Task: estimate the DFT (r2SCAN) result for TaIr (Pmma) (remark: not checked against measurements; the phonons aren't converged; the lattice has imaginary phonons at 295 K in one or more functionals).
Answer: product ρλ of resistivity and mean free path (constant mean free path, along a) 11.6 ×10⁻¹⁶ Ω m², product ρλ of resistivity and mean free path (constant mean free path, along b) 6.58 ×10⁻¹⁶ Ω m², product ρλ of resistivity and mean free path (constant mean free path, along c) 10.0 ×10⁻¹⁶ Ω m² and product ρλ of resistivity and mean free path (constant mean free path, averaged over directions) 8.89 ×10⁻¹⁶ Ω m²

Q: What does rev-vdW-DF2 give for CH<sub>3</sub>C(CH<sub>2</sub>)OH surface species on a NiAl(100) slab with aluminum termination (remark: this method missed its lab check on binding energies)?
A: The harmonic free energy of adsorption at 10 Pa (200 °C) is -0.94 eV, the harmonic free energy of adsorption at 10 Pa (300 °C) is -0.66 eV and the harmonic free energy of adsorption at 10 Pa (400 °C) is -0.38 eV.

Task: estimate the RPBE//rev-vdW-DF2 result for the reaction MoHCp(CO)3* → MoH(cyclo[CCHCHCHCH])(CO)3* + H* on Mo(110) precovered with 11.4 H per nm² (surface cell area 1.75 nm²) (remark: it may split as it lands; the barrier may be far too high, as the path may not begin at the reactant's lowest pose).
Answer: activation barrier from the adsorbed reactant 1.79 eV

Q: What does DFT (r2SCAN) give for an In atom (bonded to 6 O; 3.35 Å from the defect) at an O vacancy (charge 0; the missing O was bonded to 3 In; nearest metals In at 1.7 Å, In at 2.0 Å, In at 2.2 Å, In at 3.2 Å and In at 3.3 Å) in a-In-Ga-O (cation ratio In:Ga = 2:1) (remark: such values missed their lab check, which had only other elements; a learned potential made the glass)?
A: The quadrupole coupling C_Q of ¹¹⁵In is 216 MHz and the field-gradient asymmetry η is 0.07.

Task: estimate the r2SCAN+rVV10 result for the etch step (*As)2(*Br)2InBr → the surface without it + InBr3(g) (InBr3 leaving; once the site has reacted with 3 Br2) on clean In<sub>0.5</sub>Ga<sub>0.5</sub>As(110) surface (1.46 nm² surface cell) (remark: not checked against measurements; the alloy is an ordered stand-in).
Answer: reaction energy (to the separated products) 1.53 eV

Q: What does B2GP-PLYP-D3(BJ)//ωB97X-D3(BJ) give for the gas-phase dissociative electron attachment e⁻ + GaMe2(hmds) → GaMe(hmds)⁻ + CH3 (hmds: bis(trimethylsilyl)amido) (remark: not checked against measurements)?
A: The thermochemical threshold energy at 0 K is 1.65 eV.

Q: What does DD-PBE0 on HSE06 geometries give for the Sc<sub>Ga</sub>-V<sub>Ga</sub> complex in hexagonal gallium nitride (charge -1, spin 1, about Cs symmetry, nucleus: Ga with 4 N at 1.92 to 1.96 Å, 1.92 Å from the atom with the most spin, mean of 2 alike)?
A: The quadrupole coupling eQVzz/h of ⁶⁹Ga is 13.1 MHz and the net spin on the atom (in its Voronoi cell) is -0.005 electrons.

Task: estimate the DFT (r2SCAN) result for Be<sub>Al</sub> in Ru<sub>2</sub>Al<sub>3</sub> (I4/mmm) (lowest of the nonequivalent sites, elemental-reference or zero-vacancy-energy bounds for the rich limits, equilibrium with other compounds disregarded) (remark: not checked against measurements).
Answer: solution energy (Ru-rich, Be from bulk Be) -0.31 eV and solution energy (Al-rich, Be from bulk Be) 0.97 eV

Task: estimate the DD-PBE0 on HSE06 geometries result for the Te<sub>P</sub>-V<sub>Ga</sub> complex in zinc-blende gallium phosphide (F-43m) (charge -1, spin 1/2, about Cs symmetry, nucleus: P with 4 Ga at 2.36 to 2.38 Å, 3.79 Å from the atom with the most spin) (remark: the isotropic part lacks core polarization).
Answer: isotropic ³¹P hyperfine coupling a 34.6 MHz and axial ³¹P hyperfine coupling b (A∥ = a + 2b) 15.5 MHz

Task: estimate the DFT (PBEsol) result for Ta at the W(001)/TiN(001) coincidence interface (one solute per 0.80 nm² of interface, lattice-matched at 8:9 surface cells with a 45° twist, mismatch strain of -0.2% and -0.2% taken up by TiN) (remark: not checked against measurements; an idealized interface, with no sites tried inside the TiN).
Answer: segregation energy from a substitutional site in bulk W (negative if bound) (most stable site) -0.14 eV

Q: What does RPBE on r2SCAN+rVV10 geometries give for the short-circuited W(110)/Pca2_1-ZrO<sub>2</sub>(001)/W(110) heterostructure (8 cation planes thick, bcc W strained to fit the film, abrupt single-domain model, polarization counted from cubic fluorite, with 1/2 F added for each outermost cation at its top interface, polarized toward the top interface) (remark: not checked against measurements)?
A: The shift of the top interface's electron barrier from the stoichiometric interface's is -0.17 eV.

Q: What does DFT (r2SCAN) give for an O atom (bonded to 4 Ga; 3.76 Å from the defect) at an O vacancy (charge 0; the missing O was bonded to 3 Ga; nearest metals Ga at 1.4 Å, Ga at 1.7 Å, Ga at 2.8 Å, Ga at 3.1 Å and Ga at 3.3 Å) in a-In-Ga-O (cation ratio In:Ga = 1:5) (remark: not checked against measurements; a learned potential made the glass; includes a lasting rearrangement of the glass; with the core hole its sign may differ)?
A: The initial-state O 1s binding-energy shift (relative to its element's mean in the defect-free film) is -0.18 eV and the initial-state O 1s binding-energy shift (relative to the same atom without the defect) is -0.14 eV.